First-principles data

## S1 Te1 Zr1 [P2₁/m, monoclinic]
r²SCAN+rVV10 results
enthalpy of formation: -1.41 eV/atom

## Bi2 O5 Sr2 [Pnma, orthorhombic]
hybrid DFT (HSE06) results
theoretical minimum direct energy gap: 3.27 eV
theoretical band gap including spin-orbit coupling: 3.16 eV